First-principles data

| Compound | Space group | System | Functional | Remark | Result |
|---|---|---|---|---|---|
| alpha-quartz silica | P3₂21, No. 154 | C-O pair (C_Si–Oᵢ), charge 0, atom: C with 4 O at 1.38 to 1.41 Å, part of the defect | PBEsol ΔSCF on r2SCAN geometries | such values missed their lab check | ΔEB(C 1s) relative to C_Si (q = 0) -0.51 eV |
| β-Si3N4(0001) with 6.0 NH2 and 6.0 NH per nm² | - | C atom (in C5HF6O2, which has no bond to the surface; bonded to 3 F and C; one of 2 alike) of reacted hexafluoroacetylacetone (enol) (split into C5HF6O2 (with no bond to the surface) and H (on N)), coverage 0.67 per nm² | HSE06 ΔSCF on r2SCAN+rVV10 geometries | not checked against measurements; other products may be lower | C 1s binding energy shift relative to gas-phase Hhfac (C bonded to 3 F and C, at 1.32, 1.34, 1.35 and 1.54 Å from its heavy neighbors) -2.81 eV |
| fluorinated m-HfO₂(1̄11) slab with 18.3 F atoms per nm² of surface | - | C atom (bonded to O and Mo; one of 6 alike) of intact adsorbed Mo(CO)6, θ = 0.76 nm⁻² | r2SCAN ΔSCF on r2SCAN+rVV10 geometries | not checked against measurements; the surface is metastable, as it has a lower form; a bond of the surface opens | core-level C 1s binding-energy shift (relative to C bonded to O and Mo in gaseous hexacarbonylmolybdenum) -0.11 eV; initial-state part of the C 1s shift (relative to C bonded to O and Mo in gaseous hexacarbonylmolybdenum) 0.65 eV; final-state (screening) part of the C 1s shift (relative to C bonded to O and Mo in gaseous hexacarbonylmolybdenum) -0.76 eV |
| corundum (aluminum oxide) | - | C-Si pair (C_O–Si_Al), charge -1, atom: C with 1 Si at 1.72 Å and 3 Al at 1.86 to 1.93 Å, part of the defect | r2SCAN ΔSCF | such values missed their lab check; less sure, as charge may have moved towards the hole | ΔEB(C 1s) relative to C_Al (q = +1) -13.05 eV; C 1s XPS shift due to final-state effects (referenced to carbon substituting for aluminum in the +1 charge state) -0.60 eV |
| bare Si(100) p(2×2) surface with tilted dimers | - | C atom (in C6H15O3Si; bonded to 2 H, O and C; one of 2 alike) of reacted Si(OEt)4 (split into C6H15O3Si (on Si) and C2H5O (on Si)), θ = 0.85 nm⁻² | r2SCAN ΔSCF on r2SCAN+rVV10 geometries | not checked against measurements; other products may be lower; less sure, as electrons probably drifted into a level that the hole pulls down | core-level C 1s binding-energy shift (relative to C bonded to 2 H, O and C in gaseous Si(OEt)4) 0.89 eV; final-state (screening) part of the C 1s shift (relative to C bonded to 2 H, O and C in gaseous Si(OEt)4) -1.00 eV |
| O-precovered Ru(0001) (0.25 ML, hcp sites, 2×2) | - | C atom (bonded to 3 H and Al, and to Ru of the surface) of intact adsorbed AlMe3, θ = 0.99 nm⁻² | PBEsol ΔSCF on r2SCAN+rVV10 geometries | not checked against measurements; partly dissociated, with a bond stretched by over 18%; at best metastable, as a reacted form is lower | C 1s XPS chemical shift vs. gas-phase Al(CH3)3 (its C bonded to 3 H and Al), corrected by adding the work function of the surface without the adsorbate -0.63 eV |
| clean (110) surface of molybdenum | - | C atom (bonded to 3 H and Si; one of 3 alike) of intact adsorbed SiMe3(NMe2), θ = 0.89 nm⁻² | r2SCAN ΔSCF on r2SCAN+rVV10 geometries | not checked against measurements; at best metastable, as a reacted form is lower | C 1s BE shift from C attached to 3 H and one Si in TMSDMA vapor, after addition of the adsorbate-free substrate's work function -0.65 eV; C 1s XPS binding energy shift due to initial-state effects, relative to C attached to 3 H and Si in N-(trimethylsilyl)dimethylamine (TMSDMA) vapor, with the surface's pre-adsorption work function added 1.71 eV; final-state term of ΔEB(C 1s) relative to C bonded to 3 H and Si in gaseous (CH3)3SiN(CH3)2 (adsorbate-free work function φ added to the surface EB) -2.36 eV |
| bare Ir(111) | - | C atom (in CH3; bonded to 3 H, and to Ir of the surface; one of 2 alike) of reacted GaMe3 (split into CH3Ga (on Ir) and 2 × CH3 (on Ir)), coverage 0.98 per nm² | PBEsol ΔSCF on r2SCAN+rVV10 geometries | not checked against measurements; other products may be lower | ΔBE(C 1s) vs. C bonded to 3 H and Ga in GaMe3(g) (adsorbate-free surface work function added) -1.23 eV |